Ga2Th (space group I41/amd), biaxial ε_∥ = +0.8%, (001) plane / HSEsol / calculated band gap: 0.00 eV [experiment: unstrained Ga2Th (Cc type, tetragonal, I41/amd): band gap = 0 eV (a metal, no gap)]
HfO4Ti (space group I41/amd) / LDA / calculated band gap: 1.33 eV [experiment: HfO4Ti (orthorhombic, Pbcn): optical gap = 3.42 eV (film, annealed, indirect allowed transition, XPS Hf:Ti 0.38:0.62, optical absorption)]
CdCl4Mg, two-dimensional crystal, uniaxially strained in-plane by +2%, normal to a shortest lattice vector, remaining dimensions unchanged / HSE06@PBE / calculated band gap: 5.79 eV
GaIn3O6 (space group R3) / PBE0 / calculated band gap: 3.71 eV
AgAuPd6Sn4 (space group C2/m), biaxial ε_∥ = +1%, (001) plane / PBEsol / calculated band gap: 0.00 eV
WC-type CV, biaxial ε_∥ = +1%, (0001) plane / r2SCAN / calculated band gap: 0.00 eV [experiment: unstrained CV (NaCl type, Fm-3m): band gap = 0 eV (a metal, no gap)]
GaBNP (space group P-6m2), on the lattice of AlBNP / PBE+D3(BJ) / calculated band gap: 0.64 eV
O4TaY (space group P-4m2) / GW (G0W0@PBE) / calculated band gap: 3.80 eV [experiment: O4TaY (phase not stated): optical gap = 5.1 eV (absorbance spectrum)]
Pt2SeTe, two-dimensional crystal / HSEsol / calculated band gap: 0.00 eV
GeS3SeSn (space group Ima2), biaxial ε_∥ = +3%, (001) plane / PW91 / calculated band gap: 0.00 eV
Pt2S2Se4Ti, two-dimensional crystal, uniaxial strain ε_xx = -1%, x ∥ shortest lattice vector / LDA / calculated band gap: 0.53 eV
tetragonal BiBrO (space group P4/nmm) / GW (G0W0@LDA) / calculated band gap: 3.22 eV [experiment: optical gap = 2.84 eV (Tauc plot)]
GeN4Si2 (space group Pm) / PBEsol / calculated band gap: 3.66 eV
Li2Mg2O5Sr2 (space group P-3m1) / PBE / calculated band gap: 3.24 eV
Bi2NbTa (space group Cm) / r2SCAN / calculated band gap: 0.00 eV
GaS6Ti2Tl (space group Pmm2), biaxial ε_∥ = -0.8%, (001) plane / PBEsol (remark: doubtful) / calculated band gap: 0.27 eV